Q: What does DFT-PBEsol give for the band of the symmetric C-H stretch of CH3 bonded to Si (3 modes per cell) at the reacting site before the step O-SiMe3* + ZrCl4 → O-ZrCl3* + SiMe3Cl (earlier: SiMe3(NMe2) binds at O-H and loses NMe2 as HNMe2) on α-cristobalite SiO2(101) with 4.9 single silanols per nm² (1.6 nm² cell) (remark: not checked against measurements; rough, from few k-points)?
A: The IR intensity per cell summed over both in-plane directions is 6.9 km/mol.